DFT results

r²SCAN predicts that Sc3Ag2Al (P4/mmm) has a spectral width of the hyperbolic regime of 0.00 eV and an absorptive part ε2 of the interband dielectric function averaged from 800 to 2500 nm of 29.